Relaxed structures from a DFT study of these cases:
- Mg on Ga's site with added H near the interface of amorphous SiO2 on amorphous InGaZnO4
- Mg on Ga's site near the interface of amorphous SiO2 on amorphous InGaZnO4

They can include metastable forms and reference structures, such as a clean host or a free molecule. Learned potentials proposed many of the starting structures, and made any amorphous part.

A periodic cell (Ga19In20MgO150Si35Zn20, net moment 1 μB), relaxed in r2SCAN:
245
Lattice="11 0 0 0 11 0 0 0 26.3236" pbc="T T T"
Si 9.325 10.088 0.102
O 4.759 10.302 0.074
O 7.631 9.975 0.169
O 9.765 0.562 0.432
O 6.729 1.903 0.397
O 1.559 7.484 0.513
Zn 8.844 2.161 0.621
O 4.649 3.762 0.573
Zn 0.463 5.79 0.585
Ga 6.296 0.168 0.729
O 2.18 2.51 0.728
O 2.107 10.434 0.81
In 5.42 5.807 0.935
O 9.556 6.035 0.985
O 6.65 7.485 1.162
O 10.014 9.05 1.172
In 8.649 7.581 1.898
Ga 0.946 8.73 1.897
Zn 3.022 3.884 1.982
In 1.931 1.012 2.201
O 9.063 3.239 2.196
O 1.092 4.741 2.186
O 6.094 10.797 2.493
O 4.331 5.407 2.688
Zn 4.662 9.383 2.686
O 2.746 8.461 2.82
Ga 10.719 3.617 2.853
O 10.995 7.48 3.075
O 0.769 10.248 3.145
O 6.036 2.845 3.166
O 0.475 2.017 3.314
O 3.55 10.939 3.313
O 3.174 2.545 3.456
Zn 7.894 2.49 3.506
Zn 3.702 7.003 3.742
O 8.198 8.556 3.672
Ga 5.589 4.511 3.789
O 7.048 5.634 3.902
Zn 0.84 5.917 3.905
Zn 7.448 10.3 3.858
In 5.068 1.215 4.021
Ga 2.293 9.845 4.141
O 8.598 0.828 4.248
O 5.175 8.229 4.234
O 10.402 4.54 4.48
In 10.687 0.608 4.656
In 10.005 8.18 4.785
O 2.464 6.138 4.943
Zn 6.878 7.417 4.852
Ga 2.606 2.212 5.192
O 6.206 10.896 5.274
O 1.799 0.561 5.405
In 8.437 4.938 5.359
O 4.819 4.574 5.461
O 7.338 3.142 5.58
O 2.718 9.021 5.691
O 8.647 6.952 5.836
O 10.57 9.849 5.768
Zn 5.076 9.347 5.944
O 4.299 1.884 5.951
O 0.269 7.01 6.087
O 10.173 1.861 6.301
O 1.902 3.573 6.263
Zn 10.915 3.658 6.289
Ga 3.2 4.964 6.279
In 7.979 1.218 6.377
Ga 1.982 7.528 6.498
Ga 5.68 3.485 6.753
O 6.245 7.95 6.876
O 9.503 4.753 7.238
In 2.084 10.489 7.26
O 3.248 6.449 7.397
Ga 10.068 6.596 7.478
O 8.162 10.477 7.533
O 6.199 1.818 7.623
Zn 10.053 9.823 7.647
O 4.293 10.125 7.585
Ga 4.585 0.94 7.726
O 6.596 4.904 7.686
O 4.038 3.944 7.919
Ga 7.545 8.76 7.914
Zn 5.32 6.576 7.988
O 1.658 8.592 8.147
O 2.826 1.273 8.288
Zn 10.46 1.664 8.317
O 9.27 8.086 8.261
O 8.572 2.184 8.434
O 0.388 10.972 8.42
Ga 2.484 3.06 8.52
Ga 8.018 4.01 8.593
O 0.468 6.099 8.701
O 0.648 3.223 8.81
Ga 6.954 1.39 9.415
In 2.295 7.004 9.415
O 4.471 7.543 9.511
O 6.914 8.983 9.645
O 5.15 0.646 9.692
Ga 10.812 4.67 9.653
In 4.841 9.546 9.793
O 6.728 3.217 9.909
Zn 4.98 4.136 9.947
O 9.003 4.924 9.852
Zn 0.973 9.715 9.992
O 3.265 3.09 10.305
O 3.292 5.658 10.666
O 2.896 10.129 10.714
O 6.086 5.703 10.779
O 10.348 10.417 10.788
O 7.749 0.675 10.932
In 3.179 1.138 10.926
In 8.459 9.558 10.932
Mg 7.992 5.991 11.111
O 1.383 8.08 11.096
O 0.509 5.024 11.332
O 9.745 2.611 11.436
Ga 4.664 6.684 11.422
Zn 2.321 4.253 11.559
O 9.058 7.501 11.633
Ga 10.544 0.972 11.768
In 7.709 2.734 11.802
O 1.266 1.657 11.894
O 4.723 8.485 12.052
In 0.096 6.978 12.327
O 5.677 2.532 12.357
Zn 10.616 3.884 12.641
O 7.403 4.759 12.562
In 2.658 8.975 12.744
O 7.531 9.476 12.822
O 3.572 1.096 13.018
O 4.43 5.72 13.161
O 9.891 0.095 13.342
O 2.082 6.91 13.442
Zn 7.87 0.267 13.528
Si 5.063 1.536 13.522
O 2.313 4.185 13.5
Ga 5.734 9.205 13.531
O 5.895 0.144 13.643
O 10.116 5.553 13.613
Zn 8.514 7.939 13.561
O 10.418 8.443 13.75
O 1.341 10.277 13.743
In 5.806 4.234 13.939
Si 2.969 5.639 13.95
In 1.841 1.96 13.958
O 8.163 2.151 13.962
O 10.81 2.688 14.146
Si 10.804 9.964 14.131
O 6.609 7.756 14.393
O 4.038 9.232 14.503
O 5.001 2.516 14.783
Si 9.4 2.578 14.953
Si 9.704 5.487 15.181
O 8.616 6.686 15.442
O 9.022 4.062 15.499
O 6.325 5.306 15.546
O 3.304 5.662 15.534
Si 6.957 6.746 15.626
O 10.343 10.134 15.687
O 2.072 2.024 15.935
O 0.002 5.674 16.114
Si 4.005 9.7 16.076
O 9.605 1.604 16.22
O 5.334 10.593 16.278
O 2.692 10.527 16.498
O 7.848 10.752 16.509
Si 9.44 0.054 16.653
Si 3.519 5.121 17.048
O 6.586 7.416 17.047
Si 2.426 1.022 17.116
O 4.353 3.76 17.066
O 4.154 8.46 17.087
Si 6.461 0.192 17.247
O 6.268 1.796 17.375
Si 0.52 5.508 17.628
O 2.027 4.924 17.674
Si 4.922 2.535 17.925
Si 5.195 7.51 17.877
O 3.744 1.429 17.989
O 4.384 6.124 17.992
O 1.221 0.983 18.193
O 9.891 10.792 18.175
O 0.521 7 18.27
O 10.516 4.561 18.485
O 6.39 10.566 18.743
Si 10.889 0.733 19.039
O 10.033 2.082 19.307
O 5.674 8.096 19.321
O 5.32 3.088 19.405
O 2.559 8.111 19.599
Si 1.109 7.391 19.71
Si 10.305 3.595 19.765
Si 5.81 9.618 19.906
O 0.278 0.046 20.441
O 3.106 4.041 20.433
O 4.287 9.972 20.353
O 0.116 8.414 20.476
O 1.298 6.048 20.579
O 0.635 3.535 20.67
Si 4.687 3.855 20.659
O 9.09 4.136 20.717
O 5.27 5.36 20.857
Si 3.29 8.816 20.871
Si 1.752 4.594 21.089
Si 0.572 9.733 21.315
O 6.68 9.769 21.255
O 4.025 7.647 21.739
O 2.133 9.554 21.725
O 4.946 3.012 22.015
Si 5.005 6.402 22.065
Si 8.807 3.961 22.299
O 6.467 6.959 22.429
O 7.526 3.02 22.544
O 1.906 4.718 22.689
O 10.778 9.845 22.695
Si 6.707 10.356 22.783
O 6.036 0.828 22.873
O 8.885 8.032 22.854
Si 6.085 2.427 22.994
O 10.148 3.415 23.016
O 8.52 5.399 23.062
O 8.285 10.593 23.114
Si 7.835 6.88 23.239
O 4.368 5.553 23.32
Si 9.405 9.478 23.412
O 6.038 9.36 23.843
Si 2.917 5.056 23.889
O 5.756 2.889 24.517
Si 10.573 3.43 24.586
O 2.368 6.345 24.72
O 0.743 2.343 24.828
O 2.97 3.694 24.782
O 7.564 6.933 24.847
O 9.7 9.428 24.991
O 3.001 0.92 25.127
O 2.848 9.083 25.078
O 10.914 4.923 25.174
O 9.14 3.166 25.342
Si 2.255 2.366 25.432
In 8.711 5.267 25.627
In 6.179 8.462 25.648
Si 2.761 7.571 25.706
Si 3.161 10.473 25.899
Si 5.947 3.218 26.088
O 4.313 7.275 26.191
O 6.882 4.555 26.308

A periodic cell (Ga19In20MgO150Si35Zn20, charge -1), relaxed in r2SCAN:
245
Lattice="11 0 0 0 11 0 0 0 26.3236" pbc="T T T"
O 4.783 10.31 0.036
Si 9.328 10.075 0.102
O 7.636 9.971 0.164
O 9.772 0.555 0.4
O 6.737 1.894 0.387
O 1.559 7.489 0.519
Zn 8.854 2.149 0.627
O 4.657 3.757 0.56
Zn 0.468 5.786 0.603
Ga 6.302 0.163 0.736
O 2.189 2.52 0.729
O 2.139 10.461 0.809
In 5.423 5.798 0.941
O 9.562 6.033 0.989
O 6.669 7.465 1.154
O 10.01 9.045 1.18
In 8.66 7.568 1.926
Ga 0.938 8.711 1.931
Zn 3.001 3.893 2.004
In 1.934 1.018 2.211
O 9.038 3.232 2.193
O 1.072 4.737 2.198
O 6.094 10.771 2.491
O 4.321 5.395 2.679
Zn 4.664 9.369 2.737
O 2.733 8.456 2.833
Ga 10.689 3.617 2.866
O 6.013 2.829 3.143
O 10.961 7.474 3.089
O 0.771 10.248 3.135
O 0.441 2.005 3.289
O 3.552 10.929 3.32
O 3.149 2.536 3.452
Zn 7.881 2.49 3.526
O 8.177 8.538 3.688
Ga 5.577 4.493 3.789
Zn 3.68 6.986 3.751
O 7.036 5.613 3.92
Zn 0.796 5.907 3.948
Zn 7.431 10.281 3.889
In 5.073 1.197 4.027
Ga 2.282 9.854 4.158
O 8.589 0.805 4.25
O 5.162 8.192 4.258
O 10.358 4.535 4.485
In 10.68 0.607 4.659
In 9.97 8.178 4.812
O 2.445 6.127 4.93
Zn 6.847 7.385 4.895
Ga 2.613 2.223 5.204
O 6.163 10.847 5.277
O 1.804 0.565 5.387
In 8.378 4.927 5.44
O 7.327 3.092 5.526
O 4.797 4.565 5.451
O 2.713 9.008 5.696
O 10.633 9.834 5.762
O 4.315 1.899 5.934
O 8.606 6.957 5.863
Zn 5.039 9.29 5.992
O 0.226 6.983 6.079
O 10.177 1.867 6.298
O 1.907 3.581 6.263
Zn 10.925 3.667 6.288
Ga 3.201 4.994 6.303
In 7.992 1.224 6.39
Ga 1.926 7.533 6.503
Ga 5.666 3.474 6.741
O 6.219 7.904 6.955
O 9.53 4.746 7.246
In 2.062 10.5 7.258
O 3.076 6.421 7.436
O 8.215 10.446 7.435
Ga 10.046 6.596 7.505
O 6.2 1.8 7.62
O 6.703 4.857 7.571
O 4.267 10.146 7.589
Ga 4.567 0.957 7.711
Zn 10.099 9.8 7.653
O 4.064 3.939 7.918
Ga 7.546 8.786 7.887
O 1.551 8.627 8.123
O 2.804 1.299 8.212
Zn 10.456 1.683 8.333
O 9.255 8.097 8.275
O 0.377 0.004 8.436
O 8.563 2.166 8.435
Zn 5.613 6.595 8.377
Ga 2.481 3.068 8.518
Ga 8.02 3.983 8.602
O 0.644 3.247 8.803
O 0.398 6.133 8.754
Ga 6.908 1.416 9.441
In 2.24 7.024 9.395
O 4.302 7.682 9.492
O 6.878 9.044 9.601
O 5.098 0.7 9.695
Ga 10.786 4.668 9.667
In 4.805 9.616 9.8
O 6.702 3.244 9.9
Zn 4.948 4.165 9.905
O 8.98 4.898 9.865
Zn 0.974 9.749 10.009
O 3.243 3.094 10.295
O 6.046 5.908 10.312
O 3.282 5.663 10.626
O 2.872 10.183 10.758
O 10.334 10.408 10.805
O 7.724 0.665 10.918
In 8.446 9.533 10.903
In 3.218 1.18 11.027
Mg 7.864 5.89 11.134
O 1.357 8.092 11.089
O 0.486 5.012 11.346
Ga 4.676 6.728 11.287
O 9.745 2.573 11.42
Zn 2.303 4.282 11.538
O 8.991 7.44 11.605
Ga 10.568 0.961 11.791
In 7.704 2.735 11.816
O 1.281 1.662 11.932
O 4.745 8.503 12.035
O 5.65 2.453 12.279
In 0.068 6.974 12.298
Zn 10.484 3.909 12.626
O 7.529 4.665 12.614
In 2.67 8.951 12.728
O 7.532 9.48 12.793
O 3.57 1.126 13.123
O 4.52 5.743 13.07
O 9.919 0.089 13.362
O 2.14 6.903 13.395
Zn 7.884 0.253 13.505
Si 5.097 1.558 13.535
O 2.406 4.198 13.475
Zn 8.49 7.907 13.512
Ga 5.743 9.213 13.519
O 10.171 5.57 13.646
O 5.902 0.144 13.669
O 10.381 8.424 13.723
O 1.351 10.199 13.752
In 5.956 4.283 13.905
Si 3.07 5.658 13.887
In 1.853 2.079 13.976
O 8.182 2.102 13.995
O 10.811 2.723 14.141
Si 10.811 9.929 14.125
O 6.642 7.778 14.399
O 4.061 9.222 14.512
O 5.131 2.582 14.761
Si 9.413 2.567 14.962
Si 9.711 5.481 15.191
O 9.031 4.051 15.516
O 3.379 5.683 15.483
O 8.625 6.674 15.472
O 6.292 5.358 15.579
Si 6.974 6.773 15.642
O 10.351 10.094 15.689
O 2.087 2.071 15.96
O 0.007 5.672 16.131
Si 4.024 9.719 16.07
O 9.662 1.589 16.226
O 5.353 10.609 16.29
O 2.716 10.562 16.482
O 7.875 10.756 16.533
Si 9.472 0.04 16.649
Si 3.574 5.145 16.998
Si 2.452 1.048 17.116
O 4.385 3.771 17.054
O 6.609 7.481 17.05
O 4.157 8.495 17.11
Si 6.485 0.201 17.253
O 6.301 1.806 17.384
O 2.079 4.957 17.632
Si 0.562 5.511 17.622
Si 4.952 2.552 17.916
Si 5.213 7.541 17.871
O 3.773 1.448 17.99
O 4.423 6.142 17.966
O 1.261 0.986 18.211
O 9.932 10.78 18.172
O 0.547 7 18.277
O 10.583 4.551 18.498
O 6.402 10.579 18.753
Si 10.92 0.726 19.037
O 10.063 2.075 19.312
O 5.68 8.106 19.332
O 5.348 3.107 19.399
O 2.58 8.115 19.612
Si 1.133 7.388 19.715
Si 10.34 3.586 19.769
Si 5.825 9.628 19.911
O 0.296 0.038 20.445
O 3.122 4.026 20.436
O 4.305 9.983 20.372
O 0.139 8.403 20.49
O 1.326 6.04 20.577
O 0.657 3.523 20.695
Si 4.705 3.858 20.654
O 9.118 4.129 20.711
O 5.27 5.368 20.859
Si 3.308 8.823 20.882
Si 1.775 4.588 21.096
Si 0.589 9.728 21.323
O 6.702 9.774 21.257
O 2.149 9.557 21.737
O 4.039 7.654 21.754
O 4.972 3.011 22.008
Si 5.018 6.407 22.071
Si 8.827 3.959 22.293
O 6.484 6.959 22.42
O 7.549 3.013 22.534
O 1.93 4.73 22.692
O 10.793 9.841 22.702
O 8.9 8.029 22.846
Si 6.726 10.353 22.788
O 6.055 0.826 22.877
Si 6.106 2.425 22.992
O 10.164 3.417 23.02
O 8.532 5.398 23.044
O 8.305 10.591 23.12
Si 7.85 6.877 23.234
O 4.388 5.56 23.33
Si 9.419 9.47 23.416
O 6.062 9.347 23.839
Si 2.933 5.068 23.898
O 5.778 2.894 24.509
Si 10.585 3.435 24.592
O 2.38 6.359 24.722
O 0.76 2.352 24.826
O 2.983 3.705 24.785
O 7.577 6.926 24.84
O 9.707 9.404 24.995
O 3.018 0.935 25.117
O 2.852 9.092 25.082
O 10.923 4.93 25.175
O 9.155 3.166 25.348
Si 2.27 2.376 25.437
In 8.718 5.266 25.638
Si 2.766 7.583 25.718
In 6.188 8.46 25.657
Si 3.179 10.488 25.895
Si 5.958 3.214 26.086
O 4.317 7.281 26.202
O 6.891 4.551 26.307

A periodic cell (Ga19In20MgO150Si35Zn20, net moment 1 μB), relaxed in r2SCAN:
245
Lattice="11 0 0 0 11 0 0 0 26.3236" pbc="T T T"
Si 9.318 10.101 0.09
O 4.753 10.321 0.071
O 7.624 9.994 0.169
O 9.764 0.578 0.398
O 6.72 1.917 0.405
O 1.558 7.508 0.517
Zn 8.844 2.169 0.605
O 4.639 3.785 0.571
Zn 0.471 5.81 0.555
Ga 6.285 0.182 0.738
O 2.171 2.532 0.72
O 2.106 10.452 0.826
In 5.413 5.826 0.941
O 9.569 6.064 0.968
O 6.653 7.495 1.151
O 10.01 9.075 1.169
In 8.651 7.592 1.895
Ga 0.937 8.757 1.899
Zn 3.021 3.902 1.981
O 9.056 3.297 2.143
In 1.942 1.042 2.203
O 1.1 4.776 2.165
O 6.081 10.808 2.503
O 4.319 5.437 2.693
Zn 4.657 9.402 2.711
Ga 10.709 3.66 2.815
O 2.74 8.485 2.831
O 10.976 7.525 3.084
O 6.002 2.872 3.152
O 0.747 10.26 3.171
O 0.451 2.048 3.264
O 3.552 10.956 3.344
O 3.159 2.541 3.435
Zn 7.873 2.58 3.46
O 8.168 8.57 3.65
Ga 5.587 4.54 3.792
Zn 3.693 7.024 3.759
Zn 7.489 10.342 3.827
O 7.039 5.675 3.89
Zn 0.842 5.957 3.869
In 5.081 1.232 4.05
Ga 2.285 9.87 4.148
O 8.57 0.917 4.175
O 5.157 8.258 4.277
O 10.373 4.617 4.419
In 10.652 0.654 4.61
In 9.975 8.241 4.784
Zn 6.875 7.452 4.857
O 2.431 6.188 4.956
Ga 2.573 2.206 5.171
O 6.28 10.921 5.295
O 1.728 0.564 5.415
In 8.423 4.978 5.366
O 7.333 3.193 5.54
O 4.81 4.595 5.451
O 2.653 9.063 5.714
O 8.634 6.987 5.843
O 10.104 10.003 5.763
O 4.235 1.815 5.95
Zn 5.122 9.38 5.966
O 1.845 3.613 6.122
O 0.243 7.16 6.118
O 10.159 1.938 6.226
Zn 10.905 3.735 6.197
In 7.979 1.254 6.323
Ga 3.167 4.964 6.268
Ga 1.982 7.553 6.516
Ga 5.667 3.54 6.777
O 6.257 7.992 6.932
O 9.541 4.809 7.223
In 2.136 10.54 7.286
O 3.221 6.466 7.403
Ga 10.036 6.673 7.473
O 6.215 1.894 7.575
O 4.298 10.142 7.573
O 6.622 4.922 7.699
Zn 9.97 9.965 7.699
Ga 4.651 0.948 7.766
O 3.972 3.964 7.793
O 7.965 10.676 7.864
Zn 5.352 6.528 8.017
Ga 7.503 8.822 8.009
Zn 10.557 1.776 8.213
O 9.255 8.201 8.244
O 1.696 8.65 8.21
O 0.397 0.044 8.362
O 2.894 1.289 8.423
O 8.657 2.213 8.367
Ga 2.579 3.105 8.605
Ga 8.018 3.988 8.606
O 0.432 6.19 8.717
O 0.743 3.283 8.831
Ga 7.172 1.188 9.287
In 2.315 7.005 9.417
O 4.515 7.486 9.532
O 5.301 0.573 9.641
Ga 10.82 4.716 9.618
O 9.007 4.932 9.838
O 6.929 8.852 9.766
In 4.88 9.504 9.829
O 6.866 3.063 9.903
Zn 0.998 9.646 9.938
O 3.36 3.097 10.385
Zn 5.195 3.771 10.532
O 2.945 10.082 10.707
O 10.39 10.338 10.738
O 3.191 5.727 10.773
O 7.867 0.587 10.931
In 3.122 1.094 10.872
O 6.082 5.545 10.909
In 8.507 9.475 10.994
O 1.397 8.074 11.133
Mg 8 5.929 11.152
O 0.491 5.004 11.323
O 9.792 2.571 11.41
Ga 4.668 6.631 11.415
Zn 2.303 4.252 11.581
Ga 10.547 0.907 11.697
O 9.069 7.439 11.682
In 7.773 2.605 11.794
O 1.264 1.605 11.853
O 4.748 8.43 12.065
O 5.668 2.552 12.26
In 0.132 6.939 12.34
Zn 10.625 3.847 12.626
O 7.473 4.655 12.603
In 2.674 8.929 12.748
O 7.574 9.422 12.9
O 3.574 1.121 12.966
O 4.45 5.651 13.188
O 9.917 0.051 13.296
Si 5.073 1.532 13.442
O 5.901 0.137 13.524
O 2.302 4.148 13.519
O 2.104 6.876 13.473
Ga 5.754 9.164 13.529
Zn 7.893 0.208 13.583
O 10.143 5.517 13.619
Zn 8.557 7.883 13.618
O 1.375 10.279 13.749
O 10.467 8.418 13.758
In 1.828 1.89 13.933
O 8.176 2.096 13.969
In 5.871 4.238 13.989
Si 2.982 5.591 13.965
O 10.819 2.655 14.138
Si 10.835 9.947 14.116
O 6.594 7.709 14.431
O 4.058 9.225 14.495
O 5.088 2.486 14.722
Si 9.415 2.55 14.95
Si 9.727 5.453 15.181
O 8.641 6.663 15.437
O 9.025 4.034 15.486
O 3.319 5.633 15.549
O 6.362 5.277 15.619
Si 6.981 6.725 15.664
O 10.352 10.131 15.667
O 2.118 1.974 15.904
O 0.021 5.633 16.117
Si 4.034 9.681 16.069
O 9.624 1.592 16.228
O 5.354 10.599 16.24
O 2.714 10.484 16.516
O 7.861 10.746 16.491
Si 9.455 0.04 16.648
Si 2.445 0.99 17.107
O 4.363 3.731 17.062
Si 3.537 5.1 17.06
O 6.64 7.392 17.093
O 4.216 8.443 17.076
Si 6.471 0.18 17.233
O 6.279 1.782 17.383
Si 0.537 5.488 17.634
O 2.046 4.91 17.694
Si 4.928 2.514 17.936
Si 5.23 7.488 17.893
O 3.755 1.403 17.991
O 4.41 6.104 17.997
O 1.226 0.969 18.169
O 9.901 10.772 18.169
O 0.524 6.988 18.258
O 10.527 4.546 18.486
O 6.391 10.534 18.718
Si 10.901 0.72 19.028
O 10.046 2.068 19.298
O 5.682 8.078 19.343
O 5.315 3.072 19.415
O 2.558 8.107 19.584
Si 1.108 7.386 19.698
Si 10.308 3.58 19.765
Si 5.811 9.611 19.903
O 4.285 9.966 20.336
O 0.293 0.038 20.43
O 3.103 4.035 20.438
O 0.116 8.409 20.465
O 1.296 6.043 20.566
O 0.634 3.529 20.677
Si 4.683 3.848 20.667
O 9.083 4.118 20.703
O 5.27 5.35 20.859
Si 3.288 8.81 20.857
Si 1.749 4.593 21.09
O 6.677 9.789 21.249
Si 0.574 9.725 21.309
O 4.02 7.641 21.726
O 2.134 9.544 21.718
O 4.936 3.008 22.025
Si 5.003 6.401 22.06
Si 8.799 3.962 22.288
O 6.462 6.967 22.418
O 7.517 3.025 22.539
O 1.901 4.737 22.688
O 10.777 9.841 22.687
O 8.879 8.038 22.841
Si 6.707 10.365 22.782
O 6.034 0.834 22.888
Si 6.08 2.433 23.004
O 10.143 3.421 23.002
O 8.515 5.406 23.035
O 8.288 10.601 23.104
Si 7.832 6.883 23.227
O 4.364 5.562 23.32
Si 9.402 9.479 23.403
O 6.043 9.36 23.836
Si 2.912 5.07 23.889
O 5.756 2.903 24.524
Si 10.565 3.442 24.573
O 2.365 6.36 24.725
O 0.736 2.357 24.817
O 2.965 3.705 24.776
O 7.562 6.933 24.835
O 9.687 9.425 24.985
O 2.988 0.932 25.129
O 2.837 9.103 25.082
O 10.907 4.936 25.157
O 9.13 3.181 25.324
Si 2.245 2.382 25.427
In 8.705 5.276 25.632
In 6.182 8.472 25.646
Si 2.759 7.59 25.709
Si 3.155 10.49 25.906
Si 5.941 3.234 26.096
O 4.311 7.294 26.189
O 6.877 4.569 26.318

A periodic cell (Ga19In20MgO150Si35Zn20, charge +1), relaxed in r2SCAN:
245
Lattice="11 0 0 0 11 0 0 0 26.3236" pbc="T T T"
Si 9.313 10.104 0.105
O 4.737 10.306 0.101
O 7.62 9.985 0.182
O 6.712 1.908 0.408
O 9.757 0.572 0.458
Zn 0.463 5.806 0.543
O 1.556 7.498 0.523
Zn 8.829 2.168 0.6
O 4.639 3.775 0.572
Ga 6.278 0.173 0.74
O 2.167 2.52 0.728
O 2.084 10.431 0.837
In 5.406 5.817 0.918
O 9.559 6.051 0.976
O 6.627 7.501 1.159
O 10.003 9.063 1.177
In 8.624 7.587 1.877
Ga 0.929 8.764 1.88
Zn 3.029 3.888 1.968
In 1.935 1.034 2.205
O 9.054 3.28 2.155
O 1.093 4.762 2.158
O 6.081 10.806 2.514
O 4.323 5.431 2.686
Zn 4.661 9.391 2.707
Ga 10.706 3.651 2.817
O 2.756 8.478 2.829
O 10.988 7.535 3.093
O 6.001 2.867 3.161
O 0.746 10.255 3.185
O 0.462 2.051 3.296
O 3.163 2.533 3.437
O 3.549 10.946 3.356
Zn 7.871 2.577 3.468
Zn 3.701 7.009 3.741
O 8.148 8.553 3.653
Ga 5.582 4.539 3.788
Zn 0.846 5.949 3.818
Zn 7.486 10.329 3.828
O 7.034 5.671 3.92
In 5.078 1.222 4.045
Ga 2.29 9.844 4.142
O 8.57 0.909 4.19
O 5.156 8.249 4.308
O 10.373 4.612 4.427
In 10.659 0.64 4.613
In 9.952 8.24 4.769
O 2.42 6.184 4.935
Zn 6.856 7.433 4.9
Ga 2.572 2.204 5.169
O 6.287 10.904 5.306
O 1.721 0.566 5.434
O 4.802 4.59 5.449
In 8.421 4.972 5.385
O 7.345 3.176 5.533
O 2.62 9.051 5.727
O 10.064 10.006 5.766
O 4.238 1.812 5.946
O 8.607 6.992 5.867
Zn 5.126 9.338 6.001
O 0.179 7.177 6.128
O 10.173 1.937 6.248
O 1.866 3.597 6.161
Zn 10.925 3.753 6.189
In 7.963 1.235 6.313
Ga 3.175 4.972 6.287
Ga 1.931 7.512 6.432
Ga 5.677 3.548 6.767
O 6.255 7.948 7.005
O 9.556 4.809 7.232
In 2.139 10.546 7.284
O 2.981 6.408 7.435
Ga 9.992 6.696 7.497
O 6.219 1.893 7.568
O 4.297 10.157 7.563
Ga 4.64 0.966 7.743
O 6.698 4.897 7.664
Zn 9.97 9.966 7.69
O 4.017 3.978 7.813
O 7.946 10.701 7.887
Ga 7.482 8.855 8.021
Zn 10.569 1.805 8.219
O 1.615 8.724 8.241
O 9.23 8.239 8.274
O 0.376 0.069 8.389
O 2.888 1.304 8.415
O 8.681 2.205 8.36
Zn 5.642 6.438 8.423
Ga 2.588 3.125 8.585
Ga 8.048 3.968 8.604
O 0.748 3.314 8.835
O 0.328 6.257 8.786
Ga 7.161 1.173 9.263
In 2.249 7.033 9.369
O 4.396 7.552 9.473
O 5.285 0.585 9.642
Ga 10.792 4.731 9.618
O 6.89 8.857 9.774
In 4.838 9.527 9.824
O 6.887 3.034 9.886
O 8.986 4.902 9.868
Zn 0.963 9.669 9.914
O 3.371 3.134 10.373
Zn 5.224 3.811 10.461
O 5.998 5.671 10.505
O 2.912 10.119 10.719
O 3.087 5.794 10.78
O 10.386 10.34 10.758
O 7.875 0.552 10.904
In 3.174 1.129 10.895
In 8.509 9.408 10.984
O 1.331 8.117 11.114
Mg 7.879 5.818 11.197
O 0.44 4.968 11.347
Ga 4.644 6.637 11.331
O 9.793 2.505 11.403
Zn 2.264 4.259 11.542
O 8.999 7.375 11.689
Ga 10.609 0.886 11.765
In 7.76 2.582 11.808
O 1.298 1.635 11.871
O 4.75 8.44 12.029
O 5.648 2.478 12.171
In 0.128 6.928 12.343
Zn 10.442 3.877 12.609
O 7.62 4.521 12.64
In 2.68 8.94 12.727
O 7.587 9.429 12.906
O 3.577 1.108 13.008
O 4.526 5.649 13.095
O 9.911 0.018 13.314
Si 5.092 1.537 13.42
O 2.157 6.88 13.412
O 5.916 0.128 13.518
O 2.37 4.165 13.479
Ga 5.737 9.152 13.513
Zn 8.53 7.841 13.611
Zn 7.901 0.171 13.657
O 10.207 5.519 13.653
O 10.429 8.388 13.747
O 1.356 10.223 13.728
In 1.871 2.032 13.939
In 6.018 4.261 13.944
Si 3.065 5.607 13.906
O 8.182 2.027 14.016
O 10.795 2.667 14.085
Si 10.83 9.905 14.132
O 6.606 7.691 14.384
O 4.07 9.221 14.486
O 5.158 2.534 14.662
Si 9.426 2.53 14.964
Si 9.735 5.442 15.2
O 8.632 6.647 15.42
O 9.034 4.017 15.491
O 3.381 5.655 15.49
O 6.333 5.3 15.626
Si 6.975 6.735 15.66
O 10.347 10.088 15.678
O 2.092 2.029 15.916
O 0.011 5.648 16.142
Si 4.041 9.707 16.059
O 9.703 1.574 16.226
O 5.373 10.609 16.221
O 2.723 10.533 16.461
O 7.877 10.778 16.472
Si 9.477 0.029 16.658
O 4.378 3.74 17.027
Si 3.571 5.121 17.012
Si 2.441 1.018 17.098
O 6.633 7.459 17.054
O 4.199 8.482 17.086
Si 6.481 0.195 17.227
O 6.282 1.795 17.37
O 2.079 4.941 17.641
Si 0.562 5.5 17.646
Si 4.935 2.536 17.924
Si 5.23 7.522 17.88
O 3.757 1.426 17.973
O 4.44 6.122 17.954
O 1.228 0.96 18.161
O 9.907 10.764 18.18
O 0.543 6.995 18.275
O 10.57 4.54 18.496
O 6.401 10.542 18.707
Si 10.909 0.719 19.036
O 10.053 2.068 19.296
O 5.694 8.09 19.331
O 5.32 3.099 19.399
O 2.574 8.099 19.607
Si 1.121 7.386 19.72
Si 10.325 3.577 19.773
Si 5.822 9.621 19.899
O 4.297 9.973 20.334
O 0.307 0.043 20.436
O 3.106 4.042 20.428
O 0.131 8.412 20.484
O 1.294 6.035 20.579
O 0.645 3.512 20.692
Si 4.686 3.862 20.659
O 9.099 4.126 20.705
O 5.266 5.367 20.861
Si 3.303 8.82 20.872
Si 1.755 4.585 21.096
O 6.689 9.792 21.245
Si 0.588 9.732 21.322
O 4.038 7.659 21.748
O 2.149 9.559 21.729
O 4.942 3.018 22.014
Si 5.009 6.408 22.071
Si 8.807 3.968 22.288
O 6.472 6.966 22.432
O 7.521 3.038 22.539
O 1.911 4.721 22.694
O 10.788 9.853 22.698
Si 6.714 10.373 22.778
O 6.039 0.841 22.873
O 8.889 8.045 22.86
Si 6.084 2.439 22.993
O 10.146 3.416 23.005
O 8.529 5.409 23.05
O 8.292 10.608 23.107
Si 7.843 6.888 23.236
O 4.369 5.564 23.331
Si 9.41 9.493 23.41
O 6.042 9.377 23.839
Si 2.918 5.059 23.894
O 5.755 2.898 24.518
Si 10.564 3.431 24.574
O 2.357 6.343 24.734
O 0.733 2.347 24.827
O 2.967 3.695 24.786
O 7.566 6.936 24.847
O 9.694 9.453 24.995
O 2.982 0.919 25.147
O 2.827 9.094 25.088
O 10.901 4.926 25.162
O 9.128 3.169 25.326
Si 2.243 2.372 25.432
In 8.704 5.268 25.623
In 6.175 8.468 25.635
Si 2.753 7.578 25.707
Si 3.142 10.475 25.917
Si 5.939 3.225 26.089
O 4.307 7.288 26.181
O 6.878 4.559 26.318
